Computed values

| Formula | Space group | Method | Shear modulus [GPa] | Young's modulus [GPa] | lab value |
|---|---|---|---|---|---|
| Ca$_{2}$LaYGa$_{2}$O$_{8}$ | Pmc2$_{1}$, No. 26 | r2SCAN | 51 | 135 | - |
| BAs | R3m, No. 160 | r2SCAN+rVV10 | 139 | 315 | BAs (cubic, F-43m): Young's modulus = 388 GPa (single crystal); BAs (zincblende, F-43m): shear modulus = 128 GPa (single crystal, averaged) |
| D019 Co$_{3}$Pt | P6$_{3}$/mmc, No. 194 | r2SCAN | 97 | 256 | - |
| Mg$_{4}$RuRh$_{6}$P$_{6}$ | Im$\bar{3}$m, No. 229 | PBEsol | 94 | 240 | - |
| Zr$_{2}$Co$_{2}$Ga$_{3}$Al$_{7}$ | Cmm2, No. 35 | r2SCAN | 82 | 201 | - |
| GeIrSe | P2$_{1}$/c, No. 14 | r2SCAN | 90 | 224 | - |
| Ti$_{4}$Os$_{2}$O | Fd$\bar{3}$m, No. 227 | r2SCAN | 101 | 263 | - |
| MnAlTi$_{5}$TaO$_{16}$ | Cmm2, No. 35 | r2SCAN+U | 122 | 311 | - |
| SiS$_{2}$ | P2$_{1}$/c, No. 14 | r2SCAN+rVV10 | 11 | 28 | - |
| ordered TiGe$_{0.5}$Si$_{1.5}$ | C2, No. 5 | r2SCAN | 114 | 269 | - |
| Co$_{2}$TiO$_{3}$(TeO$_{3}$) | P$\bar{3}$, No. 147 | r2SCAN+U+rVV10 | 36 | 91 | - |
| Th$_{3}$As$_{4}$ | R$\bar{3}$m, No. 166 | r2SCAN+rVV10 | 24 | 64 | - |